Compound, Symmetry, Case, Theory, Remark, Result
Ti3SiC2, "P63/mmc, No. 194", "Cr_Ti, lowest-energy inequivalent site", PBEsol on r²SCAN geometries, not checked against measurements, "Cr impurity formation energy, referenced to bulk Cr and bulk Ti 1.58 eV"
Ta5N6, "P63/mcm, No. 193", Co_i, optB86b-vdW on r²SCAN geometries, not checked against measurements, Co defect formation energy (reference: elemental bulk Co) 2.63 eV
Ag interstitial in a-Al3O3N, -, "defect charge 0, energetically preferred site of each cell, arithmetic mean over cells", DD-PBE0 on r²SCAN geometries, not checked against measurements; a learned potential made the glass, E_sol vs. isolated Ag atom 0.68 eV
NiAl, "Pm-3m, No. 221", K_Al, optB86b-vdW on r²SCAN geometries, not checked against measurements, "K impurity formation energy, referenced to bulk K and bulk Al 5.69 eV"
TiSi2, "Fddd, No. 70", "S_i, preferred site, S from H2S with H2 evolution", PBEsol on rescaled r²SCAN geometries, "not checked against measurements; the lowest interstitial has a host atom off its site, which may take a high barrier to reach", solution energy without ZPE correction 2.46 eV; impurity solution energy after r2SCAN zero-point correction 2.37 eV
TiTaN2, "I41/amd, No. 141", "Pt_i, chemically ordered alloy", PBEsol on r²SCAN geometries, not checked against measurements; it pushes an atom of N off its site, Pt defect formation energy (reference: elemental bulk Pt) 9.54 eV
single Rh impurity atom in glassy SiOₓ with x = 1.75, -, "defect charge +2, EF at mid-gap, mean over cells (lowest-energy site in each)", r²SCAN+rVV10 on r²SCAN geometries, not checked against measurements; the glass is a bond-switching model, solution energy with respect to elemental bulk Rh 5.84 eV; E_sol vs. isolated Rh atom 0.05 eV
an extra B atom in amorphous Ta4N, -, "relaxed from the largest voids, mean over sites", PBEsol on r²SCAN geometries, not checked against measurements; a learned potential made the glass, solution energy with respect to elemental bulk B -1.29 eV
IrO2, P42/mnm, "Si on O's site, rich limits set by the pure elements or spontaneous vacancies, ignoring other compounds", RPBE on r²SCAN geometries, not checked against measurements, "defect formation energy of dissolved Si, Ir-rich chemical potentials, bulk Si reference 1.96 eV; defect formation energy of dissolved Si, O-rich chemical potentials, bulk Si reference 2.87 eV"
Co interstitial in a-LaAlO3, -, "defect charge +2, EF at mid-gap, mean over cells (lowest-energy site in each)", DFT (r2SCAN), not checked against measurements; a learned potential made the glass, solution energy with respect to elemental bulk Co 0.92 eV; E_sol vs. isolated Co atom -3.71 eV
MoSi2, "I4/mmm, No. 139", Co_Si, DFT (r2SCAN), not checked against measurements; may not be converged with the cell's size, "Co impurity formation energy, referenced to bulk Co and bulk Si 1.96 eV"
MoN, "Pnma, No. 62", Zn_i, DFT (r2SCAN), "not checked against measurements; the perfect host can distort, which makes this less sure", Zn defect formation energy (reference: elemental bulk Zn) 7.79 eV
ZrSi2, "Cmcm, No. 63", "In_Zr, chemical potentials bounded by the elemental phases or spontaneous vacancy formation, competing compounds not considered", optB86b-vdW on r²SCAN geometries, not checked against measurements, "defect formation energy of dissolved In, Zr-rich chemical potentials, bulk In reference 5.07 eV; defect formation energy of dissolved In, Si-rich chemical potentials, bulk In reference 3.06 eV"
amorphous La2Si2O7, -, "one H2 molecule, at one cell's lowest site, centred 2.95 Å from the nearest atom of the undisturbed glass, closest contact H to O 2.68 Å", r²SCAN on r²SCAN+rVV10 geometries, not checked against measurements; a learned potential made the glass, "solution energy (relative to the free gas, negative if bound) -0.13 eV"
NiSi2, "Fm-3m, No. 225", "V_Si–N complex, 3 Si and 1 Ni around the N atom, energy to form the vacancy counted, N2 gas as the N source, removed Si placed in a pure Si reservoir", r²SCAN+rVV10 on rescaled r²SCAN geometries, not checked against measurements, solution energy without ZPE correction 1.56 eV; impurity solution energy after r2SCAN zero-point correction 1.60 eV
RuSi, Pm-3m, "V on Si's site, rich limits set by the pure elements or spontaneous vacancies, ignoring other compounds", DFT (r2SCAN), not checked against measurements; the lone guest isn't fully relaxed, "defect formation energy of dissolved V, Ru-rich chemical potentials, bulk V reference 0.01 eV; defect formation energy of dissolved V, Si-rich chemical potentials, bulk V reference 0.28 eV"